At the rVV10 level, TaTi2Se6 [C2/m] shows an average volume per atom of 22.7 Å³/atom.
According to vdW-DF-C09, a 2D sheet of S3 Te1 W2 [Pmc2_1] (2-layer stack) has an electron band mass of 0.44 m_e.
At the optB86b-vdW level, a (11-20)-oriented WC-type MoP surface (4.9 Å thick film) shows a work function Φ of 4.92 eV.
According to MACE-MPA-0+D3(BJ) (machine-learned potential), a neutral missing Ga atom (V_Ga) (site 1 of 3) in Ga3 In1 S4 [P3m1] (vs. pure elements, 32 atoms/cell) has a defect formation energy of 2.41 eV.
At the r²SCAN level, CrTaN2 [Cm] (remark: not the ground state) shows a N(E) within ~0.2 eV of E_F of 0.500 states/eV per atom, a ⟨v_F⟩ of 3.993 10⁵ m/s, a spin polarisation near the Fermi level of 12.45 % and a maximum atom-resolved spin moment of 2.423 μB.
According to PBE, Au1 Mn3 Pd2 [Cmmm] has a magnetic moment per atom of 2.13 μB per atom.
At the LDA level, As substituting for Te (site 2 of 4) in InGaSeTe [P3m1] (25% As) shows a calculated electronic gap between occupied and empty levels of 0.000 eV.
As measured, SiO2 (amorphous) has an electron affinity of 0.9 eV (298 K). At the PBE level, a (0001)-oriented alpha-quartz SiO2 surface [P3_121] (9.1 Å thick film) shows an electron affinity χ of 4.55 eV.
According to PBE, Al1 As2 Ga1 [P1] has a cell length a of 4.059 angstrom, a lattice constant b of 7.032 angstrom and a lattice parameter c of 10.73 angstrom.
According to r²SCAN, Mg3ZnS3Se [Pmm2] has a mass density of 2.878 g/cc, a mean nearest-neighbor separation of 2.417 angstrom, a cell length a of 3.996 angstrom, a lattice constant b of 8.042 angstrom, a lattice parameter c of 5.628 angstrom and a mean Zn–neighbor distance (4 nearest neighbors) of 2.369 angstrom.
According to HSE06@PBE, a sheet of SnPtS4 [C2/m] (2 layers) has a calculated E_g (direct) of 2.223 eV.
According to revPBE, the (100) surface of TaVO5 [Pmn21] (7.5 Å film) has a calculated E_g (direct) of 1.985 eV.
According to PBEsol, Th8Cd3Cu [P422] has a bulk modulus B_0 of 75 GPa.
According to PBEsol, the (11-20) surface of LaAgF4 [R-3m] (8.3 Å film) has an IP of 5.40 eV.
According to PBE, Hf1 Si1 V2 [Fm-3m] (remark: doubtful: the average over energy may be far from the value at the Fermi level itself, and can even change the other way) has a N(E) within ~0.4 eV of E_F of 1.140 states/eV per atom.
At the PBEsol level, a (100)-oriented Al5 Co1 Ni2 Rh2 surface [C2/m] (5.9 Å thick film) shows a calculated band gap E_g of 0.00 eV.
At the PBEsol level, IrCo3Ru2 [P-3m1] shows a cell length a of 2.615 angstrom, a lattice parameter c of 12.40 angstrom, a mass density of 12.91 g/cc, a mean nearest-neighbor separation of 2.509 angstrom and a smallest interatomic separation of 2.442 angstrom.
According to PBE, a (11-20)-oriented C1 N1 Ti1 V1 surface [R3m] (8.8 Å thick film) has a N(E) within ~0.2 eV of E_F of 0.417 states/eV per atom.
According to r²SCAN, a (11-20)-oriented Cd1 S2 Se2 Zn3 surface [P3m1] (10.0 Å thick film) (remark: doubtful: it includes the strain energy of another functional's geometry) has a γ_surf of 0.33 J/m².
At the GFN1-xTB (tight binding) level, Ge1 N8 Si4 Zr1 [C2/m] (remark: doubtful: the cell and its end members may not have kept one structure) shows an enthalpy of mixing ΔH_mix from the Imma end members GeSi2N4 and ZrSi2N4 of -309.8 meV per atom.
According to PBEsol, Al on the Si site (Al_Si) (site 3 of 4) in C5 Ge1 Si6 [Pmm2] (substituted fraction x = 1/24) has a N(E) within ~0.4 eV of E_F of 0.057 states/eV per atom.
At the PBEsol level, Ge on the Sb site (Ge_Sb) (next to 2 S, 2 Se and 1 Te) in As1 S1 Sb3 Se3 Te2 [Cm] (substituted fraction x = 1/9) shows a calculated max. energy gap near E_F of 0.360 eV and a calculated electronic gap between occupied and empty levels of 0.000 eV.
In experiments on SnO (P4/nmm), the ionisation energy is 4.65 eV (film, p-type, measured in air, photoelectron spectroscopy in air). At the LDA level, a 2D sheet of tetragonal SnO (1 monolayer) shows an IP of 5.45 eV.
As measured, Cu (Fm-3m) has a mean surface energy of 1.73 J/m² (at high temperature, in vacuum or inert gas, zero creep). According to PBE, a (110)-oriented Cu surface (8.8 Å thick film) (remark: doubtful: it includes the strain energy of another functional's geometry) has a γ_surf of 1.50 J/m².